## Pb, (0001) film, about 12 Å thick, with Cd for the outermost Pb
MS2 results
average DOS within approximately ±0.2 eV of the Fermi level: 0.484 states/eV per atom

## ordered In<sub>0.5</sub>Ga<sub>0.5</sub>Se (space group P-3m1, #164)
PET-OMat-S+D3(BJ) (machine-learned potential) results
elastic constant C<sub>44</sub>: 8.73 GPa
VRH Poisson's ratio: 0.277

## FeB-type SiTi (space group Pnma, #62)
PW91 results
remark: doubtful: it includes the strain energy of another functional's geometry
formation enthalpy: -0.75 eV/atom
experiment: formation enthalpy = -39.2 kcal/mol (orthorhombic)

## beta-Cl<sub>2</sub>Mg, freestanding sheet, thickness of 2 layers
rev-vdW-DF2 results
cleavage energy E<sub>cl</sub>: 0.20 J/m^2

## MoS<sub>2</sub>, P<sub>S</sub> in a sheet, 7.14% P substitution
HSE results
remark: doubtful
E<sub>vac</sub> − E<sub>VBM</sub>: 6.23 eV

## NbS2 (space group P63/mmc), sheet, 1 layer
PBE+D3(BJ) results
formation enthalpy: -1.06 eV/atom

## AlB3N4, sheet
r²SCAN results
remark: doubtful: the cell and its end members may not have kept one structure
mixing enthalpy ΔH<sub>mix</sub> with respect to BN and AlN in the same 2D structure: 271.3 meV per atom

## (111)-oriented L12 Fe<sub>3</sub>Ni surface, 6.0 Å thick layer
GGA-PBEsol results
average DOS within approximately ±0.2 eV of the Fermi level: 1.170 states/eV per atom
near-E<sub>F</sub> spin polarization: -53.59 %
largest atomic spin magnetic moment: 2.654 Bohr magnetons

## Al<sub>3</sub>GePt<sub>4</sub> (space group R3, #146)
GGA-PBE results
average DOS within approximately ±0.4 eV of the Fermi level: 0.238 states/eV per atom

## (010)-oriented M'-O<sub>4</sub>TaY surface, 11.1 Å thick layer
r2SCAN+D3(BJ) results
surface energy: 1.02 J/m^2

## GaInO<sub>3</sub> (space group P6<sub>3</sub>/mmc, #194), Cd<sub>Ga</sub>, site fraction 1/6
GGA-PBE results
theoretical max. energy gap near E<sub>F</sub>: 1.129 eV
theoretical gap between the highest occupied and lowest unoccupied levels: 0.022 eV
experiment: undoped GaInO3 (β-Ga2O3 type, C2/m): band gap = 3.3 eV (approximate)

## BiBr3 (space group P-31m), sheet, 1 layer
PBE+D3(BJ) results
remark: doubtful
harmonic mean of the directional hole effective masses: 2.395 mₑ

## Al<sub>2</sub>Cu (space group P2/m, #10), Zn<sub>Al</sub> (next to 8 Al and 4 Cu), site fraction 1/24
GGA-PBEsol results
average DOS within approximately ±0.4 eV of the Fermi level: 0.315 states/eV per atom

## CoSi<sub>2</sub>, slab model of the (110) surface, approximately 8 Å thick
DFT-LDA results
work function Φ: 5.21 eV

## NbS<sub>4</sub>W (space group Cm, #8)
DFT-LDA results
average DOS within approximately ±0.2 eV of the Fermi level: 0.463 states/eV per atom

## (110)-oriented zinc-blende GaN surface (space group F-43m, #216), 9.5 Å thick layer
DFT-LDA results
E<sub>vac</sub> − E<sub>VBM</sub>: 5.96 eV
experiment: GaN (P63mc): ionisation energy = 7.5 eV (p-type; sum of electron affinity and band gap)